* Heusler LiNi$_2$Sn, using the MgNi$_2$Sn cell parameters: DFT-LDA density of electronic states g(E) within roughly 0.2 eV on either side of the Fermi level 0.635 states/eV per atom, average Fermi velocity 5.202 10⁵ m/s, maximum local spin moment 0.000 μ_B
* MoTiC$_2$ (R$\bar{3}$m), using the MoVC$_2$ cell parameters: WC density of electronic states g(E) within roughly 0.2 eV on either side of the Fermi level 0.318 states/eV per atom, average Fermi velocity 5.555 10⁵ m/s
* MoWC2 (P-3m1): PW91 density of electronic states g(E) within roughly 0.2 eV on either side of the Fermi level 0.332 states/eV per atom, average Fermi velocity 3.599 10⁵ m/s
* nickeline (nickel arsenide) (P6$_3$/mmc), [0001] axis strained by +1.5%, remaining dimensions unchanged: optB88-vdW density of electronic states g(E) within roughly 0.2 eV on either side of the Fermi level 0.597 states/eV per atom, average Fermi velocity 5.649 10⁵ m/s, strain energy 1.903 meV atom⁻¹, σ (uniaxial, tension positive) 2.541 GPa
* ScAg$_2$ (I4/mmm): r²SCAN density of electronic states g(E) within roughly 0.2 eV on either side of the Fermi level 0.371 states/eV per atom, average Fermi velocity 5.517 10⁵ m/s
* lanthanum nickel carbide (Amm2): GGA-PBE density of electronic states g(E) within roughly 0.2 eV on either side of the Fermi level 0.525 states/eV per atom, average Fermi velocity 2.836 10⁵ m/s
* AlB2-type vanadium diboride (P6/mmm), under 10 GPa pressure: GGA-PBE density of electronic states g(E) within roughly 0.2 eV on either side of the Fermi level 0.375 states/eV per atom, average Fermi velocity 5.243 10⁵ m/s
* MgLi$_2$In (Fm$\bar{3}$m), using the MgAg$_2$In cell parameters: r²SCAN density of electronic states g(E) within roughly 0.2 eV on either side of the Fermi level 0.283 states/eV per atom, average Fermi velocity 10.68 10⁵ m/s
* Al$_2$PSb (R3m), using the Al$_2$PAs cell parameters: GGA-PBEsol density of electronic states g(E) within roughly 0.2 eV on either side of the Fermi level 0.046 states/eV per atom
* tetragonal hafnium dihydride: GGA-PBEsol density of electronic states g(E) within roughly 0.2 eV on either side of the Fermi level 0.165 states/eV per atom, modulus of rigidity (Hill average) 39.76 GPa, Hill-averaged Young's modulus 110.0 GPa, C$_{11}$ 263.6 GPa, C$_{12}$ 108.5 GPa, C$_{13}$ 125.2 GPa
* WRuN (P4/nmm), on the lattice of TaRuN: GGA-PBEsol density of electronic states g(E) within roughly 0.2 eV on either side of the Fermi level 0.789 states/eV per atom
* Al3N2As (P3m1): GGA-PBEsol density of electronic states g(E) within roughly 0.2 eV on either side of the Fermi level 0.192 states/eV per atom, ħω_p (directional average) 4.496 eV, intraband plasma energy for polarisation parallel to the basal plane 4.844 eV, c-axis Drude plasma frequency 3.701 eV, orientation-averaged ρλ product 18.04 10⁻¹⁶ Ω m², resistivity–mean free path product in the basal plane 16.03 10⁻¹⁶ Ω m²